Simulation summary

| Crystal | Space group | Case | Functional | Lowest optical phonon at the zone centre (negative if imaginary) [cm⁻¹] |
|---|---|---|---|---|
| tetragonal PbBaO2 | P4/mmm, #123 | - | MACE-MPA-0 (machine-learned potential) | -260.6 |
| cubic RuSi2 | Fm-3m, #225 | using the NiSi2 cell parameters | vdW-DF-cx | 346.7 |